First-principles data

Crystal  Space group  System  Functional  Formation energy per atom [eV/atom]  expt.
W3CrPt8  Pmmm  -  r2SCAN  -0.35  -
VSi  P21/m  -  r2SCAN  -0.26  -
Ru3Si  #51  -  r2SCAN  -0.28  -
Cu5In2Ga3S10  #82  -  r2SCAN  -0.68  -
K2Cu3O4  #12  -  r2SCAN+U  -0.98  -
Sr3YTiO6  #167  -  r2SCAN  -3.26  -
Ru3O4  Fd-3m  -  r2SCAN  -0.59  -
V2InSn3  #65  -  r2SCAN  -0.10  -
Ag2Cd  #63  spin-restricted  r2SCAN  -0.06  -
Nb7O8  #65  -  r2SCANh  -2.35  -
Ir3Pt2P2  #194  -  r2SCAN+rVV10  -0.16  -
MgSi3  #57  -  r2SCAN  -0.01  -
Sr3CaRu2H12  #115  -  r2SCAN  -0.70  -
NbCuAu3As3  #12  -  r2SCAN+rVV10  -0.15  -
NdCoSb2  #129  -  r2SCAN  -0.69  -
NbRuS4  #1  -  r2SCAN+rVV10  -0.91  -
TaFe2Rh  #123  -  r2SCAN  -0.24  -
CoTi2Te5  #156  -  r2SCAN+rVV10  -0.62  -
Al3C2  #156  spin-restricted  r2SCAN  -0.18  -
ZnSnAs2  #160  -  r2SCAN+rVV10  -0.21  ZnSnAs2 (I-42d): formation enthalpy -58.6 kJ/mol
Ni4Pd  #71  -  r2SCAN+rVV10  0.04  -
Mn3AlC  #221  -  PBEsol  -0.20  -
Sr4S3  I-43m  -  r2SCAN  -2.06  -
InGe3N5  #29  -  r2SCAN  -0.09  -
Mn2PdGa  I4/mmm  -  r2SCAN  -0.34  -
ZrNb2O6  #136  -  HSE06  -2.88  -
Nb2SiO4  #227  -  r2SCAN  -2.31  -
CaSO4  #198  -  r2SCAN  -2.27  CaSO4 (anhydrite, Cmcm): formation enthalpy -342.4 kcal/mol, or -2.475 eV/atom (298 K)
YRhTiO5  #55  -  r2SCAN  -2.68  -
hexagonal Rb2GeF6  #186  -  r2SCAN  -3.00  -
IrV2O7  #140  -  r2SCAN+rVV10  -1.79  -
MgSiF6  R-3  -  r2SCAN+rVV10  -3.65  -